Computed values

Compound, System, Theory, Remark, Excess s-electron population in the atomic sphere over that of the same atom in the absence of the defect
low-density amorphous structure of InGaZnO₄ at 5.53 grams per cubic centimetre, "Zn atom (with a share of the trapped electrons; neighbours O at 1.90 and 1.94 Å; nearest metal Ga at 2.57 Å; 1.44 Å from the defect) at an O vacancy (charge 0; the missing O was bonded to 1 In, 1 Ga and 1 Zn; nearest metals Zn at 1.4 Å, Ga at 1.7 Å, In at 1.9 Å, Zn at 2.8 Å and Zn at 3.4 Å)", r2SCAN, a learned potential made the glass, 0.09
amorphous InGaZnO_x (In/Ga/Zn molar ratio 5/1/6), "Zn atom (with a share of the trapped electrons; neighbours O at 1.90, 1.93 and 2.05 Å; nearest metal In at 2.64 Å; 4.1 Å from the defect) at interstitial H (charge -1; as a hydroxyl; nearest metals Zn at 2.1 Å, In at 2.4 Å, Zn at 2.5 Å, Zn at 2.6 Å and Zn at 2.9 Å)", r2SCAN, "a learned potential made the glass; the structure isn't a minimum in HSE06; it may ionize in a larger cell; metals trap two of the electrons, and in HSE06 such forms are almost never as stable as charge +1; includes a lasting rearrangement of the glass", 0.05
amorphous InGaZnO_x (In/Ga/Zn molar ratio 1/3/6), "In atom (with a share of the trapped electrons; neighbours O at 2.14, 2.20, 2.27 and 2.35 Å; nearest metal Zn at 2.58 Å; 3.4 Å from the defect) at an O vacancy holding one H (charge -1; as H on metal; the missing O was bonded to 1 In, 1 Ga and 1 Zn; nearest metals Ga at 2.1 Å, Zn at 2.3 Å, Zn at 3.1 Å, In at 3.4 Å and Zn at 3.5 Å)", r2SCAN, "a learned potential made the glass; it may ionize in a larger cell; metals trap two of the electrons, and in HSE06 such forms are almost never as stable as charge +1", 0.21
amorphous InGaZnO_x (In/Ga/Zn molar ratio 2/1/2), "In atom (with a share of the trapped electrons; neighbours O at 2.11, 2.18, 2.34 and 2.39 Å; nearest metal Ga at 2.70 Å; 2.01 Å from the defect) at an O vacancy (charge 0; the missing O was bonded to 3 In and 1 Ga; nearest metals Ga at 1.8 Å, In at 2.0 Å, In at 2.4 Å, In at 2.5 Å and Ga at 3.5 Å)", r2SCAN, a learned potential made the glass, 0.12
amorphous InGaZnO_x (In/Ga/Zn molar ratio 2/2/1), "In atom (with a share of the trapped electrons; neighbours O at 2.10, 2.15, 2.21 and 2.53 Å; nearest metal In at 2.83 Å; 4.74 Å from the defect) at interstitial H (charge -1; as a hydroxyl; nearest metals Ga at 2.4 Å, In at 2.6 Å, In at 2.7 Å, In at 3.2 Å and In at 3.2 Å)", r2SCAN, "a learned potential made the glass; metals trap two of the electrons, and in HSE06 such forms are almost never as stable as charge +1; includes a lasting rearrangement of the glass", 0.11
amorphous ternary oxide containing indium and zinc in a mole ratio of 1 to 5, "In atom (with a share of the trapped electrons; neighbours O at 2.17, 2.22 and 2.27 Å; nearest metal Zn at 2.80 Å; 4.38 Å from the defect) at interstitial H (charge -1; as a hydroxyl; nearest metals Zn at 2.4 Å, Zn at 2.4 Å, Zn at 2.6 Å, Zn at 2.8 Å and Zn at 2.9 Å)", r2SCAN, "a learned potential made the glass; it may ionize in a larger cell; metals trap two of the electrons, and in HSE06 such forms are almost never as stable as charge +1; includes a lasting rearrangement of the glass", 0.22
amorphous InGaZnO_x (In/Ga/Zn molar ratio 2/1/1), "In atom (with a share of the trapped electrons; neighbours O at 2.15, 2.19, 2.23, 2.36 and 2.64 Å; nearest metal In at 3.07 Å; 3.87 Å from the defect) at interstitial H (charge -1; as a hydroxyl; nearest metals Ga at 2.5 Å, Ga at 2.6 Å, In at 2.8 Å, Ga at 3.1 Å and Ga at 3.1 Å)", r2SCAN, "a learned potential made the glass; it may ionize in a larger cell; metals trap two of the electrons, and in HSE06 such forms are almost never as stable as charge +1; includes a lasting rearrangement of the glass", 0.13